[r2SCAN+rVV10] Rb5CoSe4 [Cmc2_1], (010) surface plane: surface energy = 0.32 J/m²
[r²SCAN] Fe5Al8 [I-43m], (100) surface: work function = 4.06 eV
[r²SCAN] Ba2CdAs2 [Cmc2_1], neutral Cd monovacancy (VCd): change of the net moment by a vacancy = 0.00 μB
[r2SCAN+D4] Sc4Hf5Ge8Se24 [Cm]: formation energy = -1.11 eV per atom
[DD-r2SCANH with spin-orbit coupling] Cu2Mg10Zn13Te24 [Pm]: calculated band gap = 2.32 eV
[r²SCAN] Mo26Sn [Im-3m]: shear modulus = 122 GPa, Young's modulus = 317 GPa
[the study of doping limits (r2SCAN+rVV10, against HSE06's band edges)] K2NaSc9In6Se18 [Cmcm]: p-type doping limit above the valence-band top = -0.59 eV, n-type doping limit below the conduction-band bottom = 1.02 eV
[r2SCAN+rVV10] Ge7Se12F4 [P-4]: density = 4.52 g/cm³, energy above competing phases = 18 meV/atom, cohesive energy = 3.58 eV/atom
[r²SCAN] BaSrAlTaO6 [F-43m], (110) surface plane (remark: may be polar): surface energy = 3.61 J/m²
[r²SCAN] Cr3Mn10Si5 [I4mm]: shear modulus = 78 GPa, Young's modulus = 192 GPa
[HSE06] SrMg5N4 [P-3m1]: volume = 12.8 Å³ per atom
[r²SCAN] Ti3VC3N [R3m]: magnetic moment = 0.00 μB per atom